DFT results

- La15LuCu16O48 [R3]: r2SCAN+U volume 12 Å³ per atom
- LaPt2Si2 [P4/nmm], (113) surface: r2SCAN+rVV10 surface energy 1.6 J/m²
- trigonal Fe₂Si₃ [P3̄m1], Zn at infinite dilution: r²SCAN heat of solution of Zn 0.63 eV, heat of solution of Zn at saturation 0.63 eV, change of volume by one atom of Zn 6.3 Å³
- monoclinic TiSe₃ [P2₁/m]: r2SCAN+rVV10 bulk modulus 39 GPa
- cubic Ag₃Ge₅P₆ [I4̄3m], face: (1 1 0): a search for surface states (r2SCAN) (remark: may differ on a face or cut of like energy) calculated part of the gap that surface states fill 0.66 eV
- monoclinic Mn₃Ge₅Br₁₆ [Cm], gap: HSE06, wavelength: 589, thickness: 500: r²SCAN calculated Kane energy of the transition across the least direct gap 0.13 eV
- tetragonal LaAg₂Si₂ [I4/mmm]: r²SCAN density 6.90 g/cm³, energy above competing phases -26 meV/atom, cohesive energy 4.29 eV/atom, states at Fermi level 0.25 per eV per atom
- monoclinic Zn₂BeTe₃ [Cc], against: water: G₀W₀@r2SCAN calculated band gap by G0W0 3.20 eV